First-principles data

tetragonal NiZrGeAs (space group P4/nmm, tetragonal), Pt on the Ni site, substituted fraction x = 1/8 by r2SCAN+rVV10 => substitution energy E_sub 0.33 eV
zircon-type ScVO₄, Ir on the Sc site, substituted fraction x = 1/6 by optB88-vdW (remark: doubtful: it includes the strain energy of another functional's geometry) => substitution energy E_sub 9.68 eV